[r²SCAN+U] Ti4GdCa3O12 (Pm): average Ca Bader charge = 1.60 e, average Gd Bader charge = 2.15 e, average Ti Bader charge = 2.30 e, average O Bader charge = -1.35 e
[r²SCAN+rVV10] HgTlBr3 (P2_1/m): electric field gradient V_zz at Tl = 5.56 ×10²¹ V/m², EFG asymmetry parameter η at the Tl site = 0.42
[DFT-r2SCAN] ZnRuCr (I4mm) (remark: metallic, and in good metals electrons carry most of the heat): ratio of bulk modulus to shear modulus = 1.96, longitudinal speed of sound = 5.63 km/s, shear sound velocity = 3.10 km/s, average elastic wave velocity v_m = 3.46 km/s, Θ_D = 433 K, glass limit of κ_lat = 1.2 W/mK
[DFT-r2SCAN] Zr4GeP (P4/mcc): imaginary dielectric function ε_2 (interband only) at 3 eV = 15, imaginary dielectric function ε_2 (interband only) at 5 eV = 11
[DFT-r2SCAN] Ga5Zn5Ag2 (C2/m): reflectance (λ = 450 nm) = 85 %, reflectance (λ = 550 nm) = 83 %, reflectance (λ = 633 nm) = 83 %, reflectance (λ = 650 nm) = 83 %
[DFT-r2SCAN] Ga3Ag6Ca2 (P-62m): ρλ figure of merit along the worst transport axis = 19.0 ×10⁻¹⁶ Ω m²
[DFT-r2SCAN] PtYP (P6_3/mmc): G-modulus = 52.9 GPa, E = 141 GPa, Poisson's ratio (μ) = 0.33, volumetric mass density = 9.17 g/cm³, modulus of hydrostatic compression = 131 GPa, A_U = 0.21
[DFT-r2SCAN] MgWFe4 (F-43m): plasma frequency = 3.19 eV, rms electron group velocity at E_F = 3.18 ×10⁵ m/s, ρ·λ = 16.3 ×10⁻¹⁶ Ω m², current spin polarization = 16 %
[DFT-r2SCAN] SnHf2N MAX phase: imaginary dielectric function ε_2 (interband only) at 0.5 eV = 30, imaginary dielectric function ε_2 (interband only) at 0.75 eV = 38, imaginary dielectric function ε_2 (interband only) at 1 eV = 41, imaginary dielectric function ε_2 (interband only) at 1.25 eV = 27, imaginary dielectric function ε_2 (interband only) at 1.5 eV = 18, imaginary dielectric function ε_2 (interband only) at 2 eV = 17
[DFT-r2SCAN] Cu2NiSn (Pmmn): reflectance (λ = 450 nm) = 53 %, reflectance (λ = 550 nm) = 43 %, reflectance (λ = 633 nm) = 51 %, reflectance (λ = 650 nm) = 53 %
[r²SCAN+rVV10] HfNaKBr6 (P-31c): energy above hull (E_hull) = 28 meV/atom, crystal binding energy relative to isolated atoms = 3.69 eV atom⁻¹, volumetric mass density = 3.96 g/cm³, heat of formation with spin-orbit effects included = -1.724 eV atom⁻¹
[DFT-r2SCAN] NpY2La3N6 (C2/m): Np-projected spin moment magnitude from a calculation with spin-orbit coupling = 2.43 μB
[DFT-r2SCAN] Na2MgB4N4H20 (I41/a): electric field gradient V_zz at Na = -1.17 ×10²¹ V/m², EFG asymmetry parameter η at the Na site = 0.72, absolute value of the nuclear quadrupole coupling constant of sodium = 2.95 MHz, maximum sodium nuclear quadrupole resonance (NQR) frequency = 1.59 MHz, electric field gradient V_zz at Mg = 0.42 ×10²¹ V/m², EFG asymmetry parameter η at the Mg site = 0.00
[DFT-r2SCAN] LiGeF5 (C2/c): electron effective mass m* = 0.84 m_0
[r²SCAN+rVV10] MgSrBaAsP (Cmc2_1): energy above hull (E_hull) = 57 meV/atom, crystal binding energy relative to isolated atoms = 3.74 eV atom⁻¹, volumetric mass density = 4.04 g/cm³
[r²SCAN+rVV10] Ba4KSb3O (I4/mcm): electric field gradient V_zz at K = 2.15 ×10²¹ V/m², EFG asymmetry parameter η at the K site = 0.00, absolute value of the nuclear quadrupole coupling constant of potassium = 3.13 MHz, maximum potassium nuclear quadrupole resonance (NQR) frequency = 1.56 MHz, electric field gradient V_zz at Ba = -7.97 ×10²¹ V/m², EFG asymmetry parameter η at the Ba site = 0.99
[r²SCAN+rVV10] C14H14O4 (P-1): average volume per atom = 8.2 Å³/atom
[DFT-r2SCAN] Rh2Mg (P6_3/mmc): ΔE_f = -0.31 eV atom⁻¹
[r²SCAN+rVV10] Rb2NaPaSe4 (P2/m): electron effective mass m* = 8.90 m_0
[r²SCAN+rVV10] Rb3AsS3 (P213): per-atom electron population of the occupied Rb(4p) states = 6.0, barycentre of the filled part of the Rb 4p band referenced to the valence band edge E_v = -10.38 eV, per-atom electron population of the occupied As(4s) states = 1.7, barycentre of the filled part of the As 4s band referenced to the valence band edge E_v = -10.24 eV, per-atom electron population of the occupied As(4p) states = 2.9, per-atom electron population of the occupied S(3p) states = 5.0
[DFT-r2SCAN] Ir2MgSc (Fm-3m): small-sphere absorption in water over the 400–700 nm range = 22 μm²/μm³, small-sphere absorption in water over the 700–1350 nm range = 6.2 μm²/μm³
[r²SCAN+U] RhFeCa3O6 (R-3c): computed electronic band gap = 1.68 eV
[r²SCAN+rVV10] Y4Bi3Sb (P2/c): average volume per atom = 30.7 Å³/atom
[r²SCAN+rVV10] SnEr3K3S8 (R-3m) (remark: 4f levels left out): energy above hull (E_hull) = 22 meV/atom, volumetric mass density = 4.22 g/cm³, heat of formation with spin-orbit effects included = -1.843 eV atom⁻¹
[r²SCAN+U+rVV10] FePdCl6 (C2/c): hole mass 21° off [10−1] = 17 m_0, hole mass 13° off [101] = 24 m_0, hole eff. mass (b direction) = 33 m_0
[DFT-r2SCAN] Cs2LiIrC6N6 (Fm-3m): energy offset between the first and second valence bands = 0.00 eV
[DFT-r2SCAN] CeFe2Al10 (Cmcm): minimum iron–aluminum bond distance d_min = 2.51 Å, Al–Al nearest-neighbor distance = 2.57 Å, minimum cerium–aluminum bond distance d_min = 3.13 Å
[DFT-r2SCAN] BaGa3Sn (I4mm): ρλ figure of merit along the worst transport axis = 90.2 ×10⁻¹⁶ Ω m²
[DFT-r2SCAN] CaRh4As12 (Im-3): minimum rhodium–arsenic bond distance d_min = 2.47 Å, minimum calcium–arsenic bond distance d_min = 3.23 Å
[DFT-r2SCAN] PtIrW2 (Pmmm): W–W nearest-neighbor distance = 2.64 Å, Ir–Ir nearest-neighbor distance = 2.74 Å, Pt–Pt nearest-neighbor distance = 2.74 Å
[DFT-r2SCAN] AlGaCu2Sc4 (R-3m) (remark: metallic, and in good metals electrons carry most of the heat): ratio of bulk modulus to shear modulus = 2.00, longitudinal speed of sound = 5.67 km/s, shear sound velocity = 3.10 km/s, average elastic wave velocity v_m = 3.46 km/s, Θ_D = 392 K, glass limit of κ_lat = 0.96 W/mK
[r²SCAN+U] PaCoAgO4 (Imma): average volume per atom = 14.1 Å³/atom